{"formula": "Si2O3(CN2)", "sg": "#155", "xc": "BSE on r2SCAN", "linear dichroism of the N K edge [Mb]": 6.47, "depth of the N K edge's first peak under the conduction band by the Bethe-Salpeter equation [eV]": 4.3}
{"formula": "(NO)(CO2)(BF4)", "sg": "#11", "xc": "BSE on r2SCAN", "linear dichroism of the N K edge [Mb]": 25.68, "depth of the N K edge's first peak under the conduction band by the Bethe-Salpeter equation [eV]": 8.6}
{"formula": "La(CO3)(NO3)", "sg": "P-6m2", "xc": "BSE on r2SCAN", "linear dichroism of the N K edge [Mb]": 20.78, "depth of the N K edge's first peak under the conduction band by the Bethe-Salpeter equation [eV]": 5.6}
{"formula": "MoNO2F5", "sg": "P1", "xc": "BSE on r2SCAN", "linear dichroism of the N K edge [Mb]": 25.63, "depth of the N K edge's first peak under the conduction band by the Bethe-Salpeter equation [eV]": 8.5}
{"formula": "SiNF7", "sg": "#160", "xc": "BSE on r2SCAN", "linear dichroism of the N K edge [Mb]": 18.13, "depth of the N K edge's first peak under the conduction band by the Bethe-Salpeter equation [eV]": 9.3}
{"formula": "cubic N2O4", "sg": "#204", "xc": "BSE on r2SCAN", "linear dichroism of the N K edge [Mb]": 0.00, "depth of the N K edge's first peak under the conduction band by the Bethe-Salpeter equation [eV]": 6.1}
{"formula": "(CF4)(NOF3)", "sg": "#1", "xc": "BSE on r2SCAN", "linear dichroism of the N K edge [Mb]": 25.95, "depth of the N K edge's first peak under the conduction band by the Bethe-Salpeter equation [eV]": 6.9}
{"formula": "LiBeAl3(NO2)F13", "sg": "#160", "xc": "BSE on r2SCAN", "linear dichroism of the N K edge [Mb]": 23.27, "depth of the N K edge's first peak under the conduction band by the Bethe-Salpeter equation [eV]": 10.4}
{"formula": "ZnGaNOF6", "sg": "#143", "xc": "BSE on r2SCAN", "linear dichroism of the N K edge [Mb]": 25.63, "depth of the N K edge's first peak under the conduction band by the Bethe-Salpeter equation [eV]": 8.3}
{"formula": "ZnN2O2F4", "sg": "C2/m", "xc": "BSE on r2SCAN", "linear dichroism of the N K edge [Mb]": 25.83, "depth of the N K edge's first peak under the conduction band by the Bethe-Salpeter equation [eV]": 6.2}
{"formula": "(NF3)(CF4)", "sg": "#8", "xc": "BSE on r2SCAN", "linear dichroism of the N K edge [Mb]": 17.39, "depth of the N K edge's first peak under the conduction band by the Bethe-Salpeter equation [eV]": 9.5}
{"formula": "NOF3", "sg": "#62", "xc": "BSE on r2SCAN", "linear dichroism of the N K edge [Mb]": 17.40, "depth of the N K edge's first peak under the conduction band by the Bethe-Salpeter equation [eV]": 7.6}